{"compound": "SrScSi4", "space_group": "I-4m2", "system": "(100) surface, 8.4 Å film", "method": "DFT-PBEsol", "E_surf [J/m²]": 0.8}
{"compound": "C2NZr3", "space_group": "P-31m", "system": "(10-10) face, 4.9 Å film", "method": "DFT-PBEsol", "E_surf [J/m²]": 3.0}
{"compound": "Al6Ni2TaTi3", "space_group": "P2/m", "system": "(100) face, 13.5 Å film", "method": "DFT-PBE", "remark": "doubtful: it includes the strain energy of another functional's geometry", "E_surf [J/m²]": 1.6}
{"compound": "Ge", "space_group": "P6_3/mmc", "system": "(0001) face, 17.4 Å film", "experimental value": "Ge (Fd-3m): surface energy = 1.06 J/m² ({111} implied)", "method": "WC", "remark": "doubtful: it includes the strain energy of another functional's geometry", "E_surf [J/m²]": 0.5}
{"compound": "CoB", "space_group": "Pnma", "system": "(100) surface, 12.7 Å film", "method": "DFT-PBE", "remark": "doubtful: it includes the strain energy of another functional's geometry", "E_surf [J/m²]": 3.0}
{"compound": "CrHfN3Ti", "space_group": "Imm2", "system": "(010) face, 8.6 Å film", "method": "r2SCAN+rVV10", "remark": "doubtful: it includes the strain energy of another functional's geometry", "E_surf [J/m²]": 1.6}
{"compound": "As2BeSn", "space_group": "R3m", "system": "(11-20) face, 8.0 Å film", "method": "BLYP+D3(BJ)", "E_surf [J/m²]": 1.0}
{"compound": "InN2Sc", "space_group": "P4/mmm", "system": "(110) face, 11.4 Å film", "method": "DFT (LDA)", "remark": "doubtful: it includes the strain energy of another functional's geometry", "E_surf [J/m²]": 1.2}
{"compound": "N3Sc2Y", "space_group": "I4/mmm", "system": "(110) face, 6.9 Å film", "method": "PET-OMat-S (machine-learned potential)", "E_surf [J/m²]": 1.0}
{"compound": "O4SiSn", "space_group": "Cmmm", "system": "(010) face, 6.4 Å film", "method": "SevenNet-0+D3(BJ) (machine-learned potential)", "E_surf [J/m²]": 1.3}
{"compound": "NiPdSi2", "space_group": "Pmn2_1", "system": "(100) face, 6.8 Å film", "method": "PET-OMat-S (machine-learned potential)", "E_surf [J/m²]": 1.4}
{"compound": "tetragonal AsFe2", "space_group": "P4/nmm", "system": "(100) face, 9.2 Å film", "method": "DFT-PBE", "E_surf [J/m²]": 1.3}